Calculated properties

We ran DD-r2SCAN on a missing Te atom (VTe) in zinc telluride (in its lowest form at each charge) (remark: not checked against measurements) and found that its trap level Et − Ev (0/2+) is 1.16 eV, its pressure coefficient of the (+2/0) charge transition level with respect to the valence band edge is -138 meV/GPa and its pressure coefficient of EC − ε(+2/0) is 243 meV/GPa.

When interstitial Hf in a-SiN:H with 20 at.% H (mean over cells' lowest sites) is calculated with r²SCAN (remark: not checked against measurements; the glass is a bond-switching model), the trap level Et − Ev (2+/4+) is 0.33 eV and the trap level Et − Ev (0/2+) is 1.35 eV.

We ran DD-r2SCAN on the vacancy–Cd complex (VP–CdGa) in gallium(III) phosphide (in its lowest form at each charge) (remark: not checked against measurements) and found that its trap level Et − Ev (1-/0) is 1.51 eV, its pressure coefficient of the (0/-1) charge transition level with respect to the valence band edge is -16 meV/GPa and its pressure coefficient of EC − ε(0/-1) is -2 meV/GPa.

When Br substituting for F (BrF) in alpha-aluminum trifluoride (R3̄c) is calculated with G0W0 from r2SCAN + r2SCAN relaxation energies (remark: an unsure finite-size correction; the host's gap may be too narrow; not converged with the cell's size; not checked against measurements), the trap level Et − Ev (1+/2+) is 3.49 eV.

We ran r²SCAN on a single interstitial Co atom in a-As₂Se₃ (mean over cells' lowest sites) (remark: not checked against measurements; a learned potential made the glass; the guest binds to a flaw of the glass in some cells) and found that its trap level Et − Ev (1+/2+) is 0.14 eV, its trap level Et − Ev (0/1+) is 0.37 eV and its trap level Et − Ev (1-/0) is 0.82 eV.

When Mg on Zr's site in monoclinic ZrO2 (P21/c) (net spin 1 μB at charge +1 and 0 μB at charge 0) is calculated with r²SCAN (remark: the same atoms are lower as another defect; the host itself traps this carrier about as well; this method missed its lab check), the trap level Et − Ev (0/1+) is 0.26 eV and the trap depth Ec − Et (0/1+) is 3.90 eV.

When the vacancy–B complex (VSi–BSi) in 4H-silicon carbide (P6₃mc) (in its lowest form at each charge) is calculated with r²SCAN (remark: the spin is unsure; the pair may not be bound; its two charges lie on unlike sites or axes; not checked against measurements), the trap level Et − Ev (3-/2-) is 2.29 eV, the pressure coefficient of the (-2/-3) charge transition level with respect to the valence band edge is 9 meV/GPa and the pressure coefficient of EC − ε(-2/-3) is -7 meV/GPa.

We ran HSE06 on S on N's site next to interstitial H in wurtzite GaN (P63mc) (net spin 1 μB at charge +1 and 0 μB at charge 0, in a metastable form at charge +1) (remark: one charge is never the lowest (negative U); the pair isn't bound at some charges) and found that its trap level Et − Ev (0/1+) is 1.29 eV and its trap depth Ec − Et (0/1+) is 1.92 eV.

When Se substituting for O (SeO) in paratellurite (tellurium dioxide) is calculated with r2SCAN with HSE06 band edges (remark: not converged with the cell's size; the host's gap may be too narrow), the trap level Et − Ev (2+/4+) is 1.25 eV and the trap depth Ec − Et (2+/4+) is 2.91 eV.

When Au on In's site in zinc-blende InP (F-43m) (in its lowest form at each charge) is calculated with HSE06, the trap level Et − Ev (2-/1-) is 0.84 eV, the pressure coefficient of the (-1/-2) charge transition level with respect to the valence band edge is 13 meV/GPa and the pressure coefficient of EC − ε(-1/-2) is 76 meV/GPa.

We ran dielectric-dependent range-separated hybrid r2SCAN on Al adsorbed on free-standing single-layer 2H-WSe₂ (remark: a charge is only barely stable; such values missed their lab check) and found that its trap level Et − Ev (1-/0) is 2.44 eV, its trap depth Ec − Et (1-/0) is 0.14 eV and its CTL (0/-1) w.r.t. vacuum is -3.33 eV.

When interstitial P in stibnite Sb2S3 (Pnma) is calculated with r2SCAN+rVV10 with HSE06 band edges (remark: a lower state may be missing), the trap level Et − Ev (1+/3+) is 0.96 eV, the trap depth Ec − Et (1+/3+) is 0.86 eV, the trap level Et − Ev (1-/1+) is 1.05 eV and the trap depth Ec − Et (1-/1+) is 0.78 eV.

We ran DD-r2SCAN on C substituting for B (CB) in hexagonal boron nitride (net spin 0 μB at charge +1 and 1 μB at charge 0) and found that its trap level Et − Ev (0/1+) is 4.17 eV and its trap depth Ec − Et (0/1+) is 2.57 eV.

When the Zr–Zn complex (ZrAl–ZnAl) in aluminum nitride (in its lowest form at each charge) is calculated with DD-r2SCAN (remark: its two charges lie on unlike sites or axes; not checked against measurements), the trap level Et − Ev (1-/0) is 5.56 eV, the pressure coefficient of the (0/-1) charge transition level with respect to the valence band edge is 9 meV/GPa and the pressure coefficient of EC − ε(0/-1) is 35 meV/GPa.

We ran HSE06 on the O–vacancy complex (Oᵢ–V_Si) in zinc-blende SiGe (F4̄3m) (an ordered alloy, net spin 0 μB at charge 0 and 1 μB at charge -1) (remark: the same atoms are lower as another defect) and found that its trap level Et − Ev (1-/0) is 0.51 eV and its trap depth Ec − Et (1-/0) is 0.58 eV.

When Ga on Sr's site in Aurivillius-phase SrBi2Ta2O9 (Cmc21) is calculated with HSE06 (remark: the host's gap is unsure; this method missed its lab check), the trap level Et − Ev (1-/1+) is 3.05 eV and the trap depth Ec − Et (1-/1+) is 0.71 eV.